First-principles data

1. KNb2S4 (space group Imm2), start: PBEsol: G₀W₀@PBEsol G0W0 quasiparticle weight at the Fermi level (PBEsol starting point) 0.6, band narrowing at E_F from PBEsol to G0W0 -6 %, occupied quasiparticle bandwidth from one-shot GW on PBEsol 0.59 eV
2. InS4Sn2 (space group Cmmm), start: PBEsol: G₀W₀@PBEsol G0W0 quasiparticle weight at the Fermi level (PBEsol starting point) 0.701, band narrowing at E_F from PBEsol to G0W0 -15 %, occupied quasiparticle bandwidth from one-shot GW on PBEsol 8.83 eV